Simulation summary

La8Ir3Te4Se (space group R-3m), neutral La interstitial, 32-atom cell, from the pure elements by PBEsol → formation enthalpy 2.5 eV
Pt2Cu3 (space group Pm), neutral N interstitial, 30-atom cell, Cu-rich by PBEsol → formation enthalpy 2.3 eV
orthorhombic Bi2 O3 (space group #60), neutral interstitial helium (Heᵢ), 40-atom supercell, Bi-rich conditions by PBEsol+D3(BJ) (remark: doubtful: it includes the strain energy of another functional's geometry) → formation enthalpy 0.6 eV
orthorhombic Al2 Ga3 In1 P6 (space group #21), neutral aluminum-on-gallium antisite defect (Al_Ga) (site 1 of 2), pure-element reservoirs, 24-atom supercell by SevenNet-0 (machine-learned potential) → formation enthalpy -0.5 eV
Ag12Ga3Sn (space group P4/mmm), neutral Ag vacancy (site 2 of 5), 32-atom cell, from the pure elements by PBEsol → formation enthalpy 0.6 eV
SnI2O6F2 (space group P21), neutral F vacancy (site 2 of 2), 44-atom cell, from the pure elements by SOGGA (remark: doubtful: it includes the strain energy of another functional's geometry) → formation enthalpy 4.2 eV
monoclinic Co6 Si5 Ti1 (space group #10), neutral missing silicon atom (v_Si) (12-fold site), pure-element reservoirs, 48-atom supercell by r2SCAN (remark: doubtful: it relaxed to a cell whose proportions differ from the given one's by over 8%) → formation enthalpy 1.2 eV
Mg2CdZn5O8 (space group P3m1), neutral Zn interstitial, 48-atom cell, from the pure elements by r2SCAN+D3(BJ)+SOC (remark: doubtful: it includes the strain energy of another functional's geometry) → formation enthalpy 1.2 eV
Ge5Si (space group C2), neutral Si vacancy, 48-atom cell, Si-rich by PET-OMat-S (machine-learned potential) → formation enthalpy 1.5 eV
trigonal Cd2 Sb2 Yb1 (space group #164), neutral interstitial helium (Heᵢ), pure-element reservoirs, 30-atom supercell by HSE06 (remark: doubtful: it includes the strain energy of another functional's geometry) → formation enthalpy 0.4 eV
monoclinic C1 Hf5 N5 Ti1 (space group #6), neutral missing nitrogen atom (v_N) (site 1 of 5), pure-element reservoirs, 24-atom supercell by PET-OMat-S (machine-learned potential) → formation enthalpy 3.4 eV
Hg3As2Cl2 (space group P-1), neutral Cl vacancy, 35-atom cell, from the pure elements by r2SCAN+D4 (remark: doubtful: it includes the strain energy of another functional's geometry) → formation enthalpy 2.7 eV
tetragonal Al9 Mg1 Sc2 (space group #123), neutral missing scandium atom (v_Sc), pure-element reservoirs, 48-atom supercell by r2SCAN → formation enthalpy 2.3 eV
NiAu4Cu2 (space group I4/mmm), neutral Au-on-Ni antisite, 28-atom cell, from the pure elements by LDA (remark: doubtful: it includes the strain energy of another functional's geometry) → formation enthalpy -0.1 eV
trigonal Cd2 Hg1 Mg1 S4 (space group #156), neutral missing magnesium atom (v_Mg), pure-element reservoirs, 32-atom supercell by PBEsol → formation enthalpy 5.6 eV
tetragonal Al1 Cr1 Pt2 (space group #123), neutral chromium-on-aluminum antisite defect (Cr_Al), pure-element reservoirs, 32-atom supercell by SevenNet-l3i5 (machine-learned potential) → formation enthalpy 1.3 eV
orthorhombic Al1 As2 Ga3 P2 (space group #38), neutral interstitial arsenic (Asᵢ), pure-element reservoirs, 32-atom supercell by MACE-MPA-0 (machine-learned potential) → formation enthalpy 2.8 eV
rhombohedral Sn2 Te3 (space group #166), neutral interstitial hydrogen (Hᵢ), 35-atom supercell, Sn-rich conditions by LDA (remark: doubtful: it includes the strain energy of another functional's geometry) → formation enthalpy 0.3 eV
hexagonal Au6 Ca1 Zn6 (space group #191), neutral interstitial nitrogen (Nᵢ), pure-element reservoirs, 39-atom supercell by SG4 (remark: doubtful: it includes the strain energy of another functional's geometry) → formation enthalpy 2.3 eV
monoclinic Al2 Ga4 P3 Sb3 (space group #6), neutral missing antimony atom (v_Sb) (next to 1 Al and 3 Ga), pure-element reservoirs, 24-atom supercell by r2SCAN+D3(BJ)-ATM (remark: doubtful) → formation enthalpy 2.9 eV
S3 Ti1, neutral titanium-on-sulfur antisite defect (Ti_S) (3-fold site) in a sheet, 32-atom supercell, Ti-rich conditions by r2SCAN → formation enthalpy -2.1 eV
trigonal Nb1 S5 Se3 W3 (space group #156), neutral niobium-on-tungsten antisite defect (Nb_W) (site 3 of 3), pure-element reservoirs, 36-atom supercell by LDA (remark: doubtful: it includes the strain energy of another functional's geometry) → formation enthalpy -0.9 eV
monoclinic Pt4 Ta1 (space group #12), neutral missing tantalum atom (v_Ta), 30-atom supercell, Pt-rich conditions by PBEsol (remark: doubtful: it relaxed to a cell whose proportions differ from the given one's by over 8%) → formation enthalpy 1.8 eV
tetragonal Ni1 Ru1 Sc1 Si2 (space group #119), neutral missing ruthenium atom (v_Ru), pure-element reservoirs, 25-atom supercell by PET-OMat-S (machine-learned potential) → formation enthalpy 1.6 eV
rhombohedral Ba2 Mg17 (space group #166), neutral missing barium atom (v_Ba), 38-atom supercell, Ba-rich conditions by mBEEF (remark: doubtful: it includes the strain energy of another functional's geometry) → formation enthalpy 2.8 eV
monoclinic Ca1 Cu12 (space group #12), neutral missing copper atom (v_Cu) (site 3 of 3), 26-atom supercell, Ca-rich conditions by PET-MAD-S 1.6 (machine-learned potential) → formation enthalpy 1.0 eV
orthorhombic ordered Cd₀.₃₇₅Zn₀.₆₂₅Se (space group #25), neutral cadmium-on-zinc antisite defect (Cd_Zn) (site 1 of 5), pure-element reservoirs, 32-atom supercell by r2SCAN+D3(BJ) (remark: doubtful: it includes the strain energy of another functional's geometry) → formation enthalpy 0.2 eV
monoclinic Mo4 Si5 Ti2 (space group #15), neutral missing molybdenum atom (v_Mo) (8-fold site), pure-element reservoirs, 44-atom supercell by SG4 (remark: doubtful: it includes the strain energy of another functional's geometry) → formation enthalpy 1.2 eV
Ge2Si (space group Cm), neutral Ge vacancy (site 1 of 8), 72-atom cell, Ge-rich by PET-OMat-S (machine-learned potential) (remark: doubtful: a label or description may not fit the structure that was computed) → formation enthalpy 2.8 eV
tetragonal Au2 Pt1 Y1 (space group #119), neutral yttrium-on-gold antisite defect (Y_Au) (site 2 of 2), pure-element reservoirs, 36-atom supercell by r2SCAN → formation enthalpy -0.2 eV
orthorhombic As2 Ga7 P1 Sb4 (space group #44), neutral missing antimony atom (v_Sb) (site 4 of 4), pure-element reservoirs, 28-atom supercell by PBEsol → formation enthalpy 2.3 eV
hexagonal ordered Ba₀.₂₅Ca₀.₇₅Se (space group #194), neutral missing selenium atom (v_Se) (next to 3 Ba and 3 Ca), pure-element reservoirs, 48-atom supercell by LDA (remark: doubtful: it includes the strain energy of another functional's geometry) → formation enthalpy 5.2 eV